Computed values

DFT-HSE06 gives interstitial O in monoclinic HfO2 (P21/c) (net spin 1 μB at charge -1 and 0 μB at charge -2) (remark: one charge is never the lowest (negative U); such barriers missed their lab check, and real ones can be far lower) a classical capture barrier from the configuration-coordinate curves (electron capture at charge -1) of 0.34 eV and a Marcus capture barrier (electron capture at charge -1) of 0.51 eV.